Calculated properties

With HSE06 on r2SCAN geometries, we obtain for the (0001) I1 intrinsic stacking fault in GaP [P63mc] a step in an electron's potential energy across the fault (going towards the cation face) of -0.001 eV.
Calculations on the extrinsic stacking fault (ESF) on (111) in GaSb [F-43m] with PBEsol on r2SCAN geometries yield a step in an electron's potential energy across the fault (going towards the cation face) of -0.017 eV.
With LDA on r2SCAN geometries, we obtain for the extrinsic stacking fault (ESF) on (111) in CdSe [F-43m] a step in an electron's potential energy across the fault (going towards the cation face) of 0.040 eV.
Calculations on the cubic stacking inclusion, four layers thick, on (0001) in SiC [P63mc] (both faces together) with HSE06 on r2SCAN geometries yield a step in an electron's potential energy across the fault (going towards the cation face) of -0.510 eV.
Calculations on the cubic stacking inclusion, four layers thick, on (0001) in InN [P63mc] (both faces together) with HSE06 on r2SCAN geometries yield a step in an electron's potential energy across the fault (going towards the cation face) of -0.455 eV.